Calculated properties

| Crystal | System | Functional | Remark | Electron affinity [eV] |
|---|---|---|---|---|
| SnPbSSe | sheet | HSE06 hybrid DFT | doubtful | 2.56 |
| GeBi2Te4 | sheet, +0.5% uniaxial strain in its plane, at right angles to a shortest lattice vector | HSE06@PBE | doubtful | 4.16 |
| ordered W₀.₅Mo₀.₅O₃ | 2D sheet, in-plane εxx = εyy = -1% | r2SCAN meta-GGA | doubtful | 8.71 |
| ordered W₀.₅Mo₀.₅S₂ | 2D sheet, in-plane εxx = εyy = +0.75% | HSEsol | - | 3.99 |
| SnGePCl | 2D sheet, in-plane εxx = εyy = +1.5% | HSE03 | - | 4.26 |
| TiF₃ | 2D sheet, in-plane εxx = εyy = +2% | HSEsol | doubtful: this k-mesh is coarse for a metal | 4.13 |
| WTe₂ | 2D sheet, in-plane εxx = εyy = +2% | DFT (PBEsol) | - | 3.85 |
| ordered TiS₁.₅Se₀.₅ | 2D sheet, uniaxially strained by +2% along a shortest lattice vector, transverse dimensions unchanged | r2SCAN meta-GGA | - | 5.85 |
| InS | sheet, -2.4% uniaxial strain along a shortest lattice vector | PBE+D3(BJ)+SOC | - | 4.26 |
| InSbSeTe2 | sheet | DFT (PBE) | doubtful | 4.80 |
| SnSSe | 2D sheet | r2SCAN meta-GGA | doubtful | 5.74 |
| Bi₃SbTe₆ | 2D sheet, in-plane εxx = εyy = +1.6% | DFT-LDA | - | 4.99 |
| HfSnS2Se2 | sheet | HSE06 hybrid DFT | - | 6.18 |
| GaTe | sheet, +0.5% biaxial strain in its plane | PBE0@PBE | - | 2.90 |
| Sb4Se5S | sheet, +1.6% uniaxial strain in its plane, at right angles to a shortest lattice vector, other dimensions held | DFT (PBEsol) | - | 4.77 |
| HfTiAs₂Br₂ | 2D sheet | LAK | doubtful | 3.73 |